{"compound": "H interstitial in amorphous In-Ga-Zn-O (In:Ga:Zn = 2:1:3)", "system": "162-atom supercell, sample 2, E_F at the CBM, referenced to ½H₂", "method": "HISS", "remark": "a learned potential made the glass; not checked against measurements", "formation energy E^f[X^q] of the lowest-energy site, q = +1 [eV]": -0.93, "minimum E_form over sites (q = -1, non-hydride structures omitted at q = -1) [eV]": 0.33}
{"compound": "O-site vacancy in a low-density amorphous InGaZnO₄ model (4.75 g/cm³)", "system": "168-atom supercell, sample 8, E_F at the CBM, referenced to ½O₂", "method": "HISS", "remark": "a learned potential made the glass; not checked against measurements; corrected for the glass's own relaxation", "formation energy E^f[X^q] of the lowest-energy site, q = +2 [eV]": 3.62}
{"compound": "interstitial H in amorphous Ga-Zn oxide (Ga:Zn = 1:2)", "system": "156-atom sample no. 7, Fermi level at the conduction band minimum, against ½H2", "method": "HISS", "remark": "a learned potential made the glass; not checked against measurements", "formation energy E^f[X^q] of the lowest-energy site, q = +1 [eV]": -0.62, "minimum E_form over sites (q = -1, non-hydride structures omitted at q = -1) [eV]": -0.20}
{"compound": "H_i defect in amorphous In-Ga oxide, cation ratio In:Ga = 2:1", "system": "180-atom supercell, sample 2, E_F at the CBM, referenced to ½H₂", "method": "DD-PBE0", "remark": "a learned potential made the glass; not checked against measurements", "formation energy E^f[X^q] of the lowest-energy site, q = +1 [eV]": -0.74, "minimum E_form over sites (q = -1, non-hydride structures omitted at q = -1) [eV]": 0.77}
{"compound": "oxygen vacancy (V_O) in amorphous gallium zinc oxide with Ga:Zn = 5:1", "system": "174-atom supercell, sample 4, E_F at the CBM, referenced to ½O₂", "method": "r2SCAN meta-GGA", "remark": "a learned potential made the glass; not checked against measurements", "formation energy E^f[X^q] of the lowest-energy site, q = +2 [eV]": 3.61, "formation energy E^f[X^q] of the lowest-energy site, q = 0 [eV]": 2.74}
{"compound": "oxygen vacancy (V_O) in amorphous indium gallium oxide with In:Ga = 3:1", "system": "180-atom supercell, sample 5, E_F at the CBM, referenced to ½O₂", "method": "HISS", "remark": "a learned potential made the glass; not checked against measurements", "formation energy E^f[X^q] of the lowest-energy site, q = 0 [eV]": 2.67}
{"compound": "H interstitial in amorphous In-Ga-Zn-O (In:Ga:Zn = 2:3:1)", "system": "174-atom supercell, sample 1, E_F at the CBM, referenced to ½H₂", "method": "HISS", "remark": "a learned potential made the glass; not checked against measurements; includes a lasting rearrangement of the glass", "formation energy at the energetically preferred site for a hydroxyl beside a pair of trapped electrons, net charge -1 [eV]": 0.13}
{"compound": "interstitial H in amorphous In-Zn oxide (In:Zn = 1:2)", "system": "mean over samples, Fermi level at the conduction band minimum, against ½H2", "method": "HSE06 (relaxed in HSE06)", "remark": "a learned potential made the glass; not checked against measurements", "formation energy E^f[X^q] of the lowest-energy site, q = +1 [eV]": -1.26, "minimum E_form over sites (q = -1, non-hydride structures omitted at q = -1) [eV]": 0.85}